Relaxed structures from a DFT study of these cases:
- Cl on Si's site in PdSi (Pnma)
- off-center Cl on Pd's site in PdSi (Pnma)
- an added Cl atom in PdSi (Pnma)
- Cl at a vacancy of Si near Si on Pd's site in PdSi (Pnma)

They can include metastable forms and reference structures, such as a clean host or a free molecule. Learned potentials proposed many of the starting structures, and made any amorphous part.

A periodic cell (ClPd96Si96), relaxed in r2SCAN:
193
Lattice="-11.1662 10.3421 0 11.1662 10.3421 0 0 10.3421 -12.2719" pbc="T T T"
Si 1.829 12.917 -11.823
Si -3.789 16.375 -11.811
Si 1.821 16.361 -11.822
Si -9.337 19.833 -11.823
Si -3.777 19.821 -11.825
Si 1.803 19.822 -11.817
Si 7.325 19.809 -11.814
Si -3.777 23.271 -11.825
Si 1.803 23.27 -11.817
Si 7.325 23.283 -11.814
Si -3.789 26.718 -11.811
Si 1.821 26.731 -11.822
Pd -0.013 11.204 -11.104
Pd 5.603 14.636 -11.095
Pd 0.024 14.664 -11.075
Pd -5.563 18.114 -11.095
Pd 0.026 18.077 -11.106
Pd -5.561 21.546 -11.085
Pd 0.01 21.546 -11.083
Pd 5.595 21.546 -11.113
Pd 0.026 25.015 -11.106
Pd 0.024 28.428 -11.075
Pd -5.573 14.697 -11.047
Pd 5.593 18.053 -11.047
Pd 2.816 14.626 -10.366
Pd -8.35 18.124 -10.366
Pd -2.775 18.084 -10.383
Pd 2.815 18.095 -10.377
Pd -8.349 21.546 -10.37
Pd -2.784 21.546 -10.386
Pd 2.804 21.546 -10.38
Pd 8.373 21.546 -10.36
Pd -2.775 25.008 -10.383
Pd 2.815 24.997 -10.377
Pd -2.785 14.636 -10.344
Pd 8.381 18.114 -10.344
Si -0.967 19.799 -9.675
Si -0.967 23.293 -9.675
Si -0.986 9.487 -9.641
Si -0.986 12.921 -9.641
Si 4.617 12.922 -9.627
Si 4.594 16.342 -9.633
Si -6.572 16.407 -9.633
Si -0.992 16.366 -9.643
Si -6.549 19.828 -9.627
Si 4.597 19.821 -9.646
Si 4.597 23.271 -9.646
Si -0.992 26.726 -9.643
Si 0.981 11.204 -8.772
Si 0.986 14.619 -8.757
Si 6.564 14.657 -8.763
Si 1.003 18.035 -8.791
Si -10.18 18.131 -8.757
Si -4.602 18.093 -8.763
Si 0.981 21.546 -8.751
Si 6.544 21.546 -8.773
Si 1.003 25.057 -8.791
Si -4.615 14.647 -8.739
Si 6.551 18.103 -8.739
Si -4.583 21.546 -8.744
Pd -2.791 19.79 -8.085
Pd -2.791 23.302 -8.085
Pd -2.814 9.494 -8.024
Pd 2.788 9.495 -8.017
Pd -2.814 12.914 -8.024
Pd 2.788 12.912 -8.017
Pd 2.774 16.348 -8.036
Pd -8.392 16.402 -8.036
Pd -2.818 16.355 -8.032
Pd 8.348 16.395 -8.032
Pd 2.777 19.827 -8.036
Pd 2.777 23.265 -8.036
Pd 0.017 19.722 -7.354
Pd 0.017 23.37 -7.354
Pd -0.017 9.503 -7.307
Pd -5.61 12.914 -7.309
Pd -0.017 12.905 -7.307
Pd 5.598 12.917 -7.3
Pd -0.019 16.328 -7.332
Pd -5.615 16.379 -7.308
Pd 5.551 16.371 -7.308
Pd -5.568 19.833 -7.3
Pd 5.556 19.836 -7.309
Pd -0.019 26.764 -7.332
Si -1.553 21.546 -6.923
Si -1.813 7.777 -6.585
Si -1.821 11.204 -6.567
Si 3.777 11.204 -6.56
Si -1.813 14.631 -6.585
Si 3.78 14.631 -6.571
Si -7.397 14.653 -6.594
Si 9.337 14.68 -6.584
Si -7.387 18.119 -6.571
Si -1.829 18.07 -6.584
Si 3.769 18.097 -6.594
Si 3.767 21.546 -6.586
Si -3.783 9.488 -5.694
Si 1.81 9.489 -5.686
Si -3.783 12.92 -5.694
Si 1.81 12.919 -5.686
Si 7.463 13.047 -5.723
Si -3.802 16.316 -5.723
Si 1.83 16.338 -5.718
Si -9.336 16.412 -5.718
Si 7.364 16.434 -5.723
Si -3.703 19.703 -5.723
Si 1.802 19.806 -5.694
Si 1.802 23.286 -5.694
Pd 0.109 21.546 -5.094
Pd 0.064 4.412 -5.046
Pd 0.013 7.79 -4.972
Pd -5.574 11.204 -4.967
Pd 0.008 11.204 -4.956
Pd -5.574 14.635 -4.973
Pd 0.013 14.618 -4.972
Pd 5.606 14.626 -4.971
Pd 0.064 17.996 -5.046
Pd -5.56 18.124 -4.971
Pd 5.592 18.115 -4.973
Pd 5.472 11.204 -4.938
Si -2.572 21.546 -4.817
Pd -8.341 14.676 -4.259
Pd 2.826 18.074 -4.259
Pd -2.783 7.764 -4.239
Pd 2.81 7.757 -4.233
Pd -2.781 11.204 -4.236
Pd 2.78 11.204 -4.213
Pd -2.783 14.643 -4.239
Pd 2.81 14.651 -4.233
Pd 8.368 14.81 -4.223
Pd -2.798 17.94 -4.223
Pd 2.82 21.546 -4.247
Si -0.97 6.104 -3.497
Si 4.539 9.433 -3.496
Si -6.56 9.482 -3.512
Si -0.993 9.49 -3.5
Si -6.56 12.926 -3.512
Si -0.993 12.918 -3.5
Si 4.539 12.975 -3.496
Si -0.97 16.304 -3.497
Si -6.548 16.38 -3.51
Si 4.618 16.37 -3.51
Si 10.165 13.391 -3.439
Si -1.001 19.359 -3.439
Cl 6.843 11.204 -2.836
Pd -1.28 21.546 -2.771
Si 1.012 4.334 -2.63
Si -4.616 7.763 -2.625
Si 0.982 7.768 -2.628
Si -4.607 11.204 -2.628
Si 0.956 11.204 -2.61
Si -4.616 14.645 -2.625
Si 0.982 14.64 -2.628
Si 6.491 14.658 -2.621
Si -4.676 18.092 -2.621
Si 1.012 18.074 -2.63
Si 1.137 21.546 -2.545
Pd 2.772 6.025 -1.895
Pd -2.814 6.091 -1.863
Pd -8.378 9.452 -1.904
Pd -2.818 9.482 -1.89
Pd 2.727 9.478 -1.883
Pd -2.818 12.926 -1.89
Pd 2.727 12.93 -1.883
Pd -8.378 12.956 -1.904
Pd -2.814 16.317 -1.863
Pd 2.772 16.383 -1.895
Pd 8.312 13.231 -1.759
Pd -2.854 19.519 -1.759
Pd -0.011 6.051 -1.171
Pd -5.606 9.49 -1.169
Pd -0.03 9.475 -1.155
Pd -5.606 12.917 -1.169
Pd -0.03 12.933 -1.155
Pd -5.617 16.354 -1.158
Pd -0.011 16.357 -1.171
Pd 5.549 16.396 -1.158
Pd 0.025 2.654 -1.109
Pd 5.42 9.372 -1.104
Pd 5.42 13.036 -1.104
Pd 0.025 19.754 -1.109
Si 3.782 11.204 -0.451
Si 3.778 4.312 -0.423
Si -1.802 4.415 -0.354
Si 3.767 7.733 -0.428
Si -7.389 7.753 -0.423
Si -1.813 7.774 -0.427
Si -7.391 11.204 -0.437
Si -1.809 11.204 -0.442
Si 9.276 11.204 -0.403
Si -1.813 14.634 -0.427
Si 3.767 14.675 -0.428
Si -1.802 17.993 -0.354

A periodic cell (ClPd95Si96), relaxed in r2SCAN:
192
Lattice="-11.1662 10.3421 0 11.1662 10.3421 0 0 10.3421 -12.2719" pbc="T T T"
Si 1.814 12.932 -11.84
Si -3.77 16.37 -11.83
Si 1.816 16.373 -11.823
Si -9.364 19.823 -11.836
Si -3.77 19.828 -11.83
Si 1.816 19.824 -11.823
Si 7.393 19.808 -11.845
Si -3.773 23.278 -11.836
Si 1.814 23.265 -11.84
Si 7.394 23.261 -11.836
Si -3.774 26.731 -11.845
Si 1.802 26.717 -11.836
Pd 0.009 11.191 -11.112
Pd 0.029 14.637 -11.101
Pd 5.603 14.642 -11.084
Pd -5.565 14.667 -11.111
Pd -5.565 18.099 -11.129
Pd 0.027 18.099 -11.105
Pd 5.604 18.099 -11.078
Pd -5.565 21.53 -11.111
Pd 0.029 21.56 -11.101
Pd 5.603 21.555 -11.084
Pd 0.009 25.006 -11.112
Pd 0.005 28.441 -11.118
Pd -2.749 14.634 -10.388
Pd 2.813 14.651 -10.381
Pd -8.362 18.099 -10.372
Pd -2.755 18.099 -10.402
Pd 2.813 18.099 -10.376
Pd 8.392 18.099 -10.374
Pd 2.813 21.547 -10.381
Pd 8.391 21.531 -10.388
Pd -8.367 21.565 -10.391
Pd -2.749 21.563 -10.388
Pd -2.775 25.008 -10.388
Pd 2.799 24.975 -10.391
Si -0.989 9.478 -9.65
Si 4.597 12.923 -9.652
Si -6.578 16.384 -9.667
Si -0.958 16.371 -9.658
Si -6.578 19.813 -9.667
Si -0.958 19.827 -9.658
Si 4.597 23.275 -9.652
Si -0.989 26.719 -9.65
Si -0.969 12.914 -9.648
Si 4.606 16.372 -9.642
Si 4.606 19.825 -9.642
Si -0.969 23.283 -9.648
Si 0.956 11.221 -8.774
Si -4.568 14.531 -8.837
Si 0.991 14.654 -8.764
Si 6.57 14.669 -8.763
Si -10.213 18.099 -8.797
Si -4.573 18.099 -8.815
Si 0.99 18.099 -8.763
Si 6.566 18.099 -8.755
Si 0.991 21.544 -8.764
Si 6.57 21.528 -8.763
Si -4.568 21.667 -8.837
Si 0.956 24.976 -8.774
Pd 2.75 9.543 -8.063
Pd -8.416 16.312 -8.063
Pd -2.77 16.39 -8.054
Pd -2.77 19.807 -8.054
Pd -2.814 9.477 -8.031
Pd -2.797 12.91 -8.036
Pd 2.775 12.929 -8.027
Pd 2.782 16.373 -8.03
Pd 8.352 16.378 -8.031
Pd 2.782 19.825 -8.03
Pd -2.797 23.288 -8.036
Pd 2.775 23.268 -8.027
Pd -5.483 16.144 -7.457
Pd -5.483 20.053 -7.457
Pd -0.028 9.474 -7.312
Pd -5.594 12.896 -7.301
Pd -0.018 12.941 -7.304
Pd 5.572 12.959 -7.301
Pd -0.006 16.374 -7.31
Pd 5.561 16.379 -7.3
Pd -0.006 19.823 -7.31
Pd 5.561 19.818 -7.3
Pd -0.018 23.256 -7.304
Pd -0.028 26.723 -7.312
Si -1.823 7.757 -6.568
Si -1.808 11.193 -6.573
Si 3.797 11.216 -6.568
Si -7.369 14.64 -6.568
Si -1.793 14.639 -6.579
Si 3.769 14.653 -6.574
Si 9.358 14.662 -6.573
Si -8.01 18.099 -6.573
Si -1.826 18.099 -6.585
Si 3.77 18.099 -6.573
Si 3.769 21.545 -6.574
Si -1.793 21.558 -6.579
Cl -5.963 18.099 -6.003
Si -3.774 9.48 -5.687
Si -3.786 12.913 -5.692
Si 1.822 12.931 -5.692
Si 7.381 12.942 -5.692
Si -3.665 16.23 -5.693
Si 1.804 16.38 -5.688
Si 7.392 16.375 -5.687
Si 1.804 19.818 -5.688
Si -3.665 19.967 -5.693
Si 1.822 23.267 -5.692
Si 1.763 9.541 -5.64
Si -9.403 16.314 -5.64
Pd 0.017 4.3 -4.959
Pd -5.572 11.195 -4.957
Pd 0.017 11.213 -4.959
Pd 0.034 14.658 -4.96
Pd 5.594 14.661 -4.957
Pd -0.013 18.099 -4.963
Pd 5.594 18.099 -4.955
Pd 0.034 21.54 -4.96
Pd -0.026 7.757 -4.932
Pd 5.626 11.159 -4.942
Pd -5.54 14.696 -4.942
Pd -2.827 18.099 -4.316
Pd -2.787 7.757 -4.226
Pd -2.777 11.209 -4.235
Pd 2.822 11.217 -4.233
Pd -8.344 14.638 -4.233
Pd -2.747 14.556 -4.198
Pd 8.39 14.646 -4.235
Pd 2.816 14.651 -4.239
Pd 2.804 18.099 -4.238
Pd 2.816 21.546 -4.239
Pd -2.747 21.641 -4.198
Pd 2.696 7.757 -4.147
Si -0.999 6.016 -3.497
Si 4.634 9.372 -3.487
Si -6.567 9.477 -3.505
Si -0.999 9.497 -3.497
Si -6.553 12.949 -3.513
Si -0.956 12.922 -3.491
Si 4.614 12.907 -3.513
Si 10.21 12.933 -3.491
Si -1.01 16.377 -3.519
Si 4.6 16.378 -3.505
Si -6.532 16.483 -3.487
Si -1.01 19.821 -3.519
Si -4.764 18.099 -2.88
Si 0.987 4.301 -2.616
Si -4.602 7.757 -2.614
Si 0.92 7.757 -2.571
Si -4.609 11.205 -2.631
Si 0.987 11.212 -2.616
Si 6.553 11.201 -2.597
Si -4.613 14.654 -2.597
Si 0.983 14.665 -2.629
Si 6.557 14.65 -2.631
Si 0.975 18.099 -2.632
Si 0.983 21.533 -2.629
Pd -2.815 6.02 -1.888
Pd 2.781 6.015 -1.877
Pd -8.395 9.479 -1.896
Pd -2.815 9.493 -1.888
Pd 2.781 9.498 -1.877
Pd 8.33 9.468 -1.92
Pd -8.386 12.935 -1.895
Pd -2.807 12.912 -1.88
Pd 2.781 12.92 -1.895
Pd 8.359 12.944 -1.88
Pd -2.836 16.387 -1.92
Pd 2.771 16.376 -1.896
Pd -0.017 2.569 -1.171
Pd -0.016 6.018 -1.157
Pd -5.604 9.486 -1.178
Pd -0.016 9.495 -1.157
Pd -5.599 12.903 -1.164
Pd -0.017 12.944 -1.171
Pd 5.567 12.952 -1.164
Pd -0.029 16.381 -1.183
Pd 5.562 16.369 -1.178
Pd -0.029 19.816 -1.183
Pd 5.557 9.464 -1.129
Pd -5.609 16.391 -1.129
Si 3.802 4.314 -0.451
Si -1.802 7.757 -0.456
Si 3.802 11.199 -0.451
Si 9.345 11.181 -0.463
Si -1.821 14.675 -0.463
Si -1.833 18.099 -0.461
Si -1.802 4.304 -0.437
Si -7.404 7.757 -0.447
Si 3.784 7.757 -0.44
Si -7.402 11.206 -0.447
Si -1.802 11.209 -0.437
Si 3.764 14.649 -0.447

A periodic cell (ClPd95Si96), relaxed in r2SCAN:
192
Lattice="-11.1662 10.3421 0 11.1662 10.3421 0 0 10.3421 -12.2719" pbc="T T T"
Si 1.805 12.949 -11.838
Si -3.775 16.384 -11.837
Si 1.815 16.371 -11.817
Si -9.362 19.821 -11.831
Si -3.775 19.814 -11.837
Si 1.815 19.827 -11.817
Si 7.418 19.857 -11.792
Si -3.774 23.245 -11.827
Si 1.805 23.249 -11.838
Si 7.392 23.294 -11.827
Si -3.749 26.683 -11.792
Si 1.804 26.719 -11.831
Pd 0.025 11.205 -11.092
Pd 5.604 14.615 -11.072
Pd -5.569 14.679 -11.112
Pd 0.022 14.664 -11.094
Pd -5.565 18.099 -11.117
Pd 0.029 18.099 -11.1
Pd 5.588 18.099 -11.084
Pd -5.569 21.518 -11.112
Pd 0.022 21.533 -11.094
Pd 5.604 21.583 -11.072
Pd 0.025 24.992 -11.092
Pd 0.016 28.441 -11.093
Pd 2.809 14.649 -10.359
Pd -2.763 14.672 -10.378
Pd -8.351 18.099 -10.366
Pd -2.773 18.099 -10.385
Pd 2.811 18.099 -10.371
Pd 8.389 18.099 -10.397
Pd -2.763 21.525 -10.378
Pd 2.809 21.548 -10.359
Pd -8.362 21.577 -10.419
Pd 8.406 21.579 -10.358
Pd -2.761 24.96 -10.358
Pd 2.805 24.962 -10.419
Si -0.978 9.477 -9.648
Si -0.973 12.94 -9.641
Si 4.592 12.906 -9.646
Si -6.612 16.385 -9.644
Si -0.967 16.387 -9.636
Si 4.599 16.366 -9.647
Si -6.612 19.812 -9.644
Si -0.967 19.811 -9.636
Si 4.599 19.831 -9.647
Si -0.973 23.257 -9.641
Si 4.592 23.292 -9.646
Si -0.978 26.721 -9.648
Si 0.983 11.214 -8.763
Si -4.585 14.571 -8.814
Si 0.984 14.652 -8.753
Si 6.57 14.661 -8.761
Si -4.608 18.099 -8.785
Si 0.98 18.099 -8.753
Si 6.572 18.099 -8.76
Si 0.984 21.545 -8.753
Si 6.57 21.537 -8.761
Si -4.585 21.627 -8.814
Si 0.983 24.984 -8.763
Si -10.15 18.099 -8.738
Pd 2.678 9.558 -8.088
Pd -8.488 16.297 -8.088
Pd -2.812 9.484 -8.045
Pd -2.801 12.935 -8.024
Pd 2.767 12.914 -8.027
Pd -2.796 16.407 -8.039
Pd 2.772 16.378 -8.023
Pd 8.354 16.371 -8.045
Pd -2.796 19.791 -8.039
Pd 2.772 19.819 -8.023
Pd -2.801 23.262 -8.024
Pd 2.767 23.283 -8.027
Pd -5.542 16.185 -7.429
Pd -5.542 20.012 -7.429
Pd -0.05 9.478 -7.314
Pd -5.602 12.886 -7.323
Pd -0.016 12.932 -7.302
Pd 5.564 12.969 -7.323
Pd -0.015 16.37 -7.29
Pd 5.562 16.379 -7.311
Pd -0.015 19.827 -7.29
Pd 5.562 19.819 -7.311
Pd -0.016 23.266 -7.302
Pd -0.05 26.72 -7.314
Si -1.827 7.757 -6.586
Si -1.802 11.198 -6.576
Si 3.755 11.165 -6.582
Si 3.76 14.645 -6.579
Si -7.411 14.69 -6.582
Si -1.796 14.654 -6.573
Si 9.364 14.658 -6.576
Si -1.817 18.099 -6.565
Si 3.764 18.099 -6.573
Si -1.796 21.543 -6.573
Si 3.76 21.553 -6.579
Cl -6.554 18.099 -6.165
Si -3.777 9.474 -5.699
Si 1.812 9.467 -5.733
Si -3.77 12.886 -5.707
Si 1.829 12.901 -5.691
Si 7.396 12.969 -5.707
Si -3.738 16.212 -5.726
Si -9.355 16.388 -5.733
Si 1.803 16.376 -5.683
Si 7.389 16.381 -5.699
Si 1.803 19.821 -5.683
Si -3.738 19.985 -5.726
Si 1.829 23.297 -5.691
Pd 0.04 4.339 -4.971
Pd -0.01 7.757 -4.972
Pd -5.573 11.188 -4.965
Pd 0.04 11.175 -4.971
Pd 5.615 11.284 -4.987
Pd -5.551 14.571 -4.987
Pd 0.033 14.63 -4.954
Pd 5.593 14.667 -4.965
Pd 5.591 18.099 -4.966
Pd 0.033 21.567 -4.954
Pd -0.03 18.099 -4.936
Pd -2.997 18.099 -4.34
Pd -2.781 7.757 -4.241
Pd 2.693 7.757 -4.239
Pd -2.769 11.193 -4.241
Pd 2.825 11.165 -4.234
Pd -2.751 14.564 -4.221
Pd 2.806 14.649 -4.24
Pd -8.342 14.691 -4.234
Pd 8.397 14.662 -4.241
Si -5.437 18.099 -4.237
Pd 2.8 18.099 -4.24
Pd 2.806 21.549 -4.24
Pd -2.751 21.633 -4.221
Si -0.979 6.04 -3.512
Si -6.574 9.474 -3.51
Si -0.979 9.473 -3.512
Si -6.576 12.905 -3.511
Si -0.958 12.891 -3.503
Si 4.59 12.95 -3.511
Si 10.208 12.964 -3.503
Si -0.993 16.347 -3.524
Si 4.592 16.381 -3.51
Si -0.993 19.85 -3.524
Si 4.646 9.629 -3.412
Si -6.52 16.227 -3.412
Si 0.987 4.322 -2.638
Si -4.606 7.757 -2.634
Si 0.985 7.757 -2.62
Si -4.599 11.187 -2.628
Si 0.987 11.191 -2.638
Si 6.55 11.237 -2.632
Si -4.616 14.618 -2.632
Si 0.982 14.645 -2.617
Si 6.567 14.668 -2.628
Si 0.963 18.099 -2.63
Si 0.982 21.552 -2.617
Si -4.322 18.099 -2.14
Pd -2.804 6.043 -1.896
Pd 2.78 6.028 -1.865
Pd -8.404 9.477 -1.899
Pd -2.804 9.471 -1.896
Pd 2.78 9.486 -1.865
Pd 8.398 9.594 -1.885
Pd -8.395 12.927 -1.898
Pd -2.806 12.902 -1.884
Pd 2.772 12.928 -1.898
Pd 8.36 12.953 -1.884
Pd -2.768 16.261 -1.885
Pd 2.762 16.379 -1.899
Pd -0.016 2.606 -1.17
Pd -0.008 6.034 -1.174
Pd -5.604 9.471 -1.182
Pd -0.008 9.48 -1.174
Pd -5.601 12.901 -1.174
Pd -0.016 12.907 -1.17
Pd 5.566 12.954 -1.174
Pd -0.017 16.381 -1.173
Pd 5.562 16.384 -1.182
Pd -0.017 19.817 -1.173
Pd 5.58 9.548 -1.086
Pd -5.586 16.307 -1.086
Si -7.4 11.198 -0.457
Si 3.767 14.657 -0.457
Si -1.818 18.099 -0.47
Si -1.806 4.325 -0.439
Si 3.767 4.282 -0.415
Si -7.405 7.757 -0.439
Si -1.797 7.757 -0.443
Si 3.781 7.757 -0.441
Si -1.806 11.188 -0.439
Si 3.767 11.231 -0.415
Si 9.379 11.261 -0.406
Si -1.788 14.595 -0.406
